Calculated properties

Calculations on a Mo atom (bonded to 6 F, and to O of the surface) of intact adsorbed MoF6 on hydroxylated (010) surface of β-Ga2O3 with OH densities of 5.8 nm⁻² (terminal) and 5.8 nm⁻² (bridging) (coverage = 0.73/nm2) with PBEsol ΔSCF on r2SCAN+rVV10 geometries (remark: its lab check passed, but had no case like this; its calibration, in a metal, may not carry over; at best metastable, as a reacted form is lower; a bond of the surface opens; less sure, as electrons probably drifted into a level that the hole pulls down; functionals disagree widely; less sure for a transition metal in a compound) yield a Mo 3d5/2 core-level binding energy (CLBE, from the surface's pre-adsorption vacuum level, aligned to one measured peak) of 238.93 eV. Calculations on Al(C2H5)2(acac) adsorbed on Al/Cu-terminated η2-CuAl(001) (axes b < c < a) (acac: acetylacetonate) with detailed balance with unit sticking on rev-vdW-DF2 (remark: this method missed its lab check on binding energies) yield a log10 of the desorption rate constant in s⁻¹ at 200 °C of -3.3, a log10 of the desorption rate constant in s⁻¹ at 300 °C of 0.9 and a log10 of the desorption rate constant in s⁻¹ at 400 °C of 3.8.